DFT results

## a Ga vacancy with added H near the interface of amorphous SiO2 on amorphous InGaZnO4 (model 2), 2.4 Å into the amorphous InGaZnO4 from interface 1
r²SCAN results
remark: one site in one model; includes a wider rearrangement of the stack; not checked against measurements
binding energy relative to interstitial H 5.0 Å into amorphous InGaZnO4, bound positive, Fermi level at the amorphous InGaZnO4 valence band edge: 0.42 eV